Simulation summary

[hybrid DFT (HSE06)] ZnTe (F-43m), Sb on Te's site (remark: not converged with the cell's size; not checked against measurements): zero-phonon transition energy for electron capture by the q = 0 defect = 1.86 eV, relaxation energy for electron capture in charge state 0 = 0.21 eV, average phonon energy for electron capture in charge state 0 = 22 meV, Huang–Rhys factor (lower bound) for electron capture in the 0 charge state = 9.6, classical nonradiative multiphonon (NMP) barrier for electron capture in charge state 0 = 3.31 eV, PL peak position for radiative electron capture by the 0 charge state = 1.66 eV
[hybrid DFT (HSE06)] cubic Sc2O3 (Ia-3), interstitial Cr (remark: a lower state may be missing; this method missed its lab check on levels): ZPL energy for hole capture by the +2 charge state = 3.33 eV, relaxation energy E_rel (hole capture, initial charge +2) = 1.06 eV, average phonon energy ⟨ħω⟩ for hole trapping at a defect of charge +2 = 70 meV, lower-bound estimate of the Huang–Rhys parameter S for hole trapping in charge state +2 = 15.1, classical nonradiative hole-trapping barrier (defect charge +2 before capture) = 1.23 eV, luminescence band maximum for radiative capture of a hole by the defect with charge +2 = 2.27 eV